- Al3InNSb3 [No. 160]: r²SCAN formation energy -0.12 eV per atom
- LaZnGa [P63/mmc]: PET-OMat-S (machine-learned potential) formation energy -0.54 eV per atom
- intermetallic CoAu5In2Bi2 [No. 156]: mBEEF (remark: doubtful: it includes the strain energy of another functional's geometry) formation energy -0.02 eV per atom
- Ge5S2Se8 [No. 12]: rev-vdW-DF2 formation energy -0.16 eV per atom
- Fe2AgMg3 [P4/mmm]: r²SCAN (remark: doubtful: it includes the strain energy of another functional's geometry) formation energy 0.18 eV per atom
- γ-O5Ti3: PBEsol formation energy -3.08 eV per atom; vs experiment: O5Ti3 (monoclinic, C2/m): formation enthalpy -2456 kJ/mol (298 K)
- gold germanide (Au4Ge) [No. 125]: PET-OMAD-S (machine-learned potential) formation energy 0.08 eV per atom
- cobalt nickel silicide (CoNi4Si10) [No. 12]: r²SCAN formation energy -0.39 eV per atom
- SrSi4O9 [P-6c2]: LAK (remark: doubtful: it includes the strain energy of another functional's geometry) formation energy -3.11 eV per atom
- intermetallic MoNi3 [No. 47]: r²SCAN formation energy 0.04 eV per atom
- magnesium cadmium oxide (MgCdO2) [No. 129]: HSE06 (remark: doubtful: it includes the strain energy of another functional's geometry) formation energy -1.83 eV per atom
- Ag3Cd2O6Sb [No. 12]: r²SCAN formation energy -1.01 eV per atom
- tantalum indium fluoride (TaInF3) [No. 221]: r2SCAN+rVV10 (remark: doubtful: it includes the strain energy of another functional's geometry) formation energy -1.65 eV per atom
- AgGaP2SeS5 [P1]: r2SCAN+D3(BJ) formation energy -0.43 eV per atom
- kesterite Cu2S4SiZn: r²SCAN formation energy -0.69 eV per atom
- hafnium zirconium nitride (HfZr5N6) [No. 189]: PBEsol formation energy -1.58 eV per atom
- intermetallic Mg3Pt3Cu2 [No. 71]: PBEsol formation energy -0.54 eV per atom
- Mg4Pb2SSe5 [No. 156]: HSE06 formation energy -1.07 eV per atom
- intermetallic MnCd2 [No. 123]: PBEsol (remark: not the ground state) formation energy 0.34 eV per atom
- As3Ga3In2N3Sb [No. 157]: PBEsol formation energy -0.04 eV per atom
- ZrV2N [P4/nmm]: HSE06 formation energy -0.96 eV per atom
- YAgTe2 [P-3m1]: PBEsol formation energy -0.90 eV per atom
- magnesium molybdenum indium oxide (Mg2MoInO6) [No. 146]: r²SCAN formation energy -2.39 eV per atom
- Re2Se5Sn2Te3 [No. 156]: rev-vdW-DF2 formation energy 0.03 eV per atom
- bismuth copper hafnium nitride (BiCuHf2N4) [No. 63]: GAM (remark: doubtful: it includes the strain energy of another functional's geometry) formation energy -0.09 eV per atom
- ruthenium germanide (Ru8Ge) [No. 139]: PBEsol formation energy 0.05 eV per atom
- Rh2CuAl3 [P4/mmm]: optB88-vdW formation energy -0.78 eV per atom
- Mg4S2SeTe [No. 115]: PET-OMAD-S (machine-learned potential) formation energy -1.19 eV per atom
- HgS3TeZn3 [No. 156]: PBEsol formation energy -0.49 eV per atom
- iron aluminum silicide (Fe3Al3Si) [No. 166]: RPA@PBEsol (remark: doubtful: it includes the strain energy of another functional's geometry) formation energy -0.20 eV per atom
- yttrium silver silicide (Y2Ag5Si2) [No. 123]: r²SCAN formation energy -0.23 eV per atom
- intermetallic Mg3La3Pt2Ni [No. 189]: vdW-DF2 (remark: doubtful: it includes the strain energy of another functional's geometry) formation energy -0.80 eV per atom